Simulation summary

Sr2SiGeS6 [Fm-3m] by r2SCAN -> ρ_calc 3.681 g/cm^3, mean nearest-neighbour (NN) spacing 2.519 Å, a-axis length 9.454 Å, average distance between Si and its 6 nearest neighbours 2.296 Å, average distance between Ge and its 6 nearest neighbours 2.431 Å
In4SbP3 [P-43m] by r2SCAN -> ρ_calc 5.008 g/cm^3, mean nearest-neighbour (NN) spacing 2.609 Å, a-axis length 6.068 Å, average distance between P and its 4 nearest neighbours 2.589 Å, average distance between Sb and its 4 nearest neighbours 2.751 Å
Ga13CN [R3m] by r2SCAN -> ρ_calc 5.388 g/cm^3, mean nearest-neighbour (NN) spacing 2.125 Å, a-axis length 7.483 Å, unit-cell edge length c 17.78 Å, average distance between C and its 4 nearest neighbours 1.962 Å, average distance between N and its 4 nearest neighbours 1.965 Å
Sc3HfTiN4 [C2/m] by r2SCAN -> ρ_calc 6.205 g/cm^3, mean nearest-neighbour (NN) spacing 2.198 Å, a-axis length 26.02 Å, lattice parameter b 3.154 Å, unit-cell edge length c 5.454 Å, angle between the a and c axes of the conventional cell 93.98 degrees
Hf2ZrO [C2] by r2SCAN -> ρ_calc 11.13 g/cm^3, mean nearest-neighbour (NN) spacing 2.241 Å, a-axis length 5.603 Å, lattice parameter b 9.650 Å, unit-cell edge length c 5.123 Å, angle between the a and c axes of the conventional cell 90.57 degrees
Zn3CdGe4N8 [P1] by HSE06 -> ρ_calc 6.250 g/cm^3, mean nearest-neighbour (NN) spacing 1.908 Å, a-axis length 5.245 Å, lattice parameter b 5.500 Å, unit-cell edge length c 6.551 Å, average distance between Zn and its 4 nearest neighbours 2.068 Å
Po6Bi4As2Se3 [C2/m] by r²SCAN+D3(BJ) -> ρ_calc 8.367 g/cm^3, mean nearest-neighbour (NN) spacing 2.878 Å, a-axis length 7.402 Å, lattice parameter b 12.78 Å, unit-cell edge length c 10.69 Å, angle between the a and c axes of the conventional cell 103.6 degrees
Ti8Ir2AgAu [I4/mmm] by r2SCAN -> ρ_calc 9.137 g/cm^3, mean nearest-neighbour (NN) spacing 2.749 Å, a-axis length 4.280 Å, unit-cell edge length c 21.27 Å, average distance between Au and its 12 nearest neighbours 2.919 Å, average distance between Ag and its 12 nearest neighbours 2.919 Å
NbAl2W12 [I4/m] by r2SCAN -> ρ_calc 16.40 g/cm^3, mean nearest-neighbour (NN) spacing 2.707 Å, a-axis length 7.070 Å, unit-cell edge length c 9.535 Å, average distance between Al and its 14 nearest neighbours 2.928 Å, average distance between Nb and its 14 nearest neighbours 2.940 Å
Ti3N4 [Pnma] by HSE06 -> ρ_calc 4.818 g/cm^3, mean nearest-neighbour (NN) spacing 1.968 Å, a-axis length 9.278 Å, lattice parameter b 2.987 Å, unit-cell edge length c 9.931 Å, average distance between Ti and its 6 nearest neighbours 2.074 Å
ZrPtNiPd3 [R3m] by r2SCAN -> ρ_calc 12.01 g/cm^3, mean nearest-neighbour (NN) spacing 2.618 Å, a-axis length 5.173 Å, unit-cell edge length c 11.88 Å, average distance between Ni and its 6 nearest neighbours 2.481 Å, average distance between Pd and its 6 nearest neighbours 2.551 Å
Sr2SCl2 [C2/m] by r²SCAN+D3(BJ) -> ρ_calc 3.111 g/cm^3, mean nearest-neighbour (NN) spacing 2.908 Å, average distance between Sr and its 6 nearest neighbours 2.955 Å
In4GaAs2N3 [C2/m] by r2SCAN -> ρ_calc 7.206 g/cm^3, mean nearest-neighbour (NN) spacing 2.276 Å, a-axis length 10.68 Å, lattice parameter b 4.753 Å, unit-cell edge length c 8.212 Å, angle between the a and c axes of the conventional cell 127.1 degrees
Pb2Bi2AsPO10 [P1] by HSE06 -> ρ_calc 7.022 g/cm^3, mean nearest-neighbour (NN) spacing 1.830 Å, a-axis length 6.061 Å, lattice parameter b 7.082 Å, unit-cell edge length c 7.080 Å, average distance between P and its 4 nearest neighbours 1.545 Å
CuGaSeTe [I212121] by HSE06 -> ρ_calc 5.678 g/cm^3, mean nearest-neighbour (NN) spacing 2.493 Å, a-axis length 5.843 Å, lattice parameter b 5.890 Å, unit-cell edge length c 11.55 Å, average distance between Ga and its 4 nearest neighbours 2.535 Å
In2GaAlN2P2 [P1] by r2SCAN -> ρ_calc 4.925 g/cm^3, mean nearest-neighbour (NN) spacing 2.121 Å, a-axis length 7.060 Å, lattice parameter b 7.099 Å, unit-cell edge length c 7.283 Å, ⟨dNN⟩ for In 2.197 Å
Nb4MnRuIr6 [C2/m] by r2SCAN -> ρ_calc 15.37 g/cm^3, mean nearest-neighbour (NN) spacing 2.706 Å, a-axis length 7.906 Å, lattice parameter b 7.653 Å, unit-cell edge length c 6.319 Å, angle between the a and c axes of the conventional cell 108.2 degrees
WNi2Co [Ama2] by PBEsol -> ρ_calc 13.14 g/cm^3, mean nearest-neighbour (NN) spacing 2.484 Å, a-axis length 4.159 Å, lattice parameter b 8.662 Å, unit-cell edge length c 5.055 Å, average distance between Ni and its 12 nearest neighbours 2.524 Å
RbCdBiBrCl5 [P1] by HSE06 -> ρ_calc 3.489 g/cm^3, mean nearest-neighbour (NN) spacing 2.754 Å, a-axis length 7.009 Å, lattice parameter b 7.093 Å, unit-cell edge length c 7.315 Å, average distance between Br and its 2 nearest neighbours 2.823 Å
CaZrNbVO8 [I-4m2] by r2SCAN -> ρ_calc 4.200 g/cm^3, mean nearest-neighbour (NN) spacing 1.852 Å, a-axis length 7.093 Å, unit-cell edge length c 6.336 Å, average distance between V and its 4 nearest neighbours 1.712 Å, average distance between Nb and its 4 nearest neighbours 1.841 Å
Ba3SrCu2As2O2 [Pm] by HSE06 -> ρ_calc 5.626 g/cm^3, mean nearest-neighbour (NN) spacing 2.362 Å, a-axis length 6.935 Å, lattice parameter b 4.177 Å, unit-cell edge length c 8.663 Å, angle between the a and c axes of the conventional cell 108.0 degrees
CsKScInO4 [P-1] by HSE06 -> ρ_calc 5.305 g/cm^3, mean nearest-neighbour (NN) spacing 2.354 Å, a-axis length 6.608 Å, lattice parameter b 6.632 Å, unit-cell edge length c 7.501 Å, average distance between K and its 6 nearest neighbours 2.872 Å
Mn2V2Cr3Ru [Pmmm] by PBEsol (remark: doubtful) -> ρ_calc 8.234 g/cm^3, mean nearest-neighbour (NN) spacing 2.449 Å, a-axis length 2.871 Å, lattice parameter b 4.087 Å, unit-cell edge length c 8.055 Å, average distance between V and its 8 nearest neighbours 2.486 Å
ZnCdN12 [P1] by r2SCAN -> ρ_calc 2.754 g/cm^3, mean nearest-neighbour (NN) spacing 1.304 Å, a-axis length 5.571 Å, lattice parameter b 6.193 Å, unit-cell edge length c 7.277 Å, average distance between Zn and its 4 nearest neighbours 1.986 Å